When a (110)-oriented GdCo2B6 surface in #71 is calculated with r²SCAN, the vacuum work function is 3.53 eV.

When a (112)-oriented YMn2B6 surface in #71 is calculated with r²SCAN, the vacuum work function is 4.65 eV.

When a (211)-oriented CaGdHg2 surface in #225 is calculated with r2SCAN+rVV10, the vacuum work function is 3.25 eV.

We ran PBEsol on a (01-1)-oriented Fe7Al12 surface in #2 and found that its vacuum work function is 4.34 eV.

When a (111)-oriented Th2NiC surface in #63 (NM calculation) is calculated with r²SCAN, the vacuum work function is 2.89 eV.

We ran PBEsol on the (10-12) surface of Hf5Ge3 in P63/mcm and found that its vacuum work function is 4.01 eV.

We ran r²SCAN on a (151)-oriented Mn5Ir surface in #65 and found that its vacuum work function is 4.41 eV.

When the (001) surface of cementite (Fe3C) in #62 is calculated with r²SCAN, the vacuum work function is 4.51 eV.

We ran r²SCAN on a (312)-oriented Y5Au2 surface in #15 and found that its vacuum work function is 3.19 eV.

We ran r²SCAN on a (112)-oriented Ta4NiGa surface in #124 (NM calculation) and found that its vacuum work function is 4.30 eV.

When a (210)-oriented Mn2VGe surface in #225 is calculated with r²SCAN, the vacuum work function is 3.98 eV.

We ran r²SCAN on a (101)-oriented AgSn2Te3 surface in #71 and found that its vacuum work function is 4.67 eV.

We ran r²SCAN on a (211)-oriented D03 Fe3Ga surface and found that its vacuum work function is 4.25 eV.

When a (110)-oriented TaMn2B4 surface in #71 is calculated with r²SCAN, the vacuum work function is 4.48 eV.

We ran r²SCAN on a (301)-oriented Hf2MoSi2 surface in #127 and found that its vacuum work function is 4.24 eV.

When the (010) surface of BaPtIn2 in Cmcm is calculated with r²SCAN, the vacuum work function is 2.23 eV.

When a (110)-oriented WFe2 surface in #139 is calculated with r²SCAN, the vacuum work function is 4.98 eV.

When a (11-20)-oriented Y10NiAl3 surface in #194 is calculated with r²SCAN, the vacuum work function is 3.54 eV.

When the (112) surface of Co5SiB2 in I4/mcm is calculated with r²SCAN, the vacuum work function is 4.42 eV.

We ran r²SCAN on the (212) surface of Fe3Co in P4/mmm and found that its vacuum work function is 4.16 eV.

We ran r²SCAN on a (105)-oriented BaCr2As2 surface in #139 and found that its vacuum work function is 3.24 eV.

We ran r²SCAN on a (30-1)-oriented Mn3Pd7 surface in #12 and found that its vacuum work function is 4.58 eV.

When a (001)-oriented Li2Sr2Nb3O10 surface in #139 is calculated with r²SCAN, the vacuum work function is 2.55 eV.

When the (100) surface of Sc3RuC4 in Immm is calculated with r²SCAN, the vacuum work function is 3.55 eV.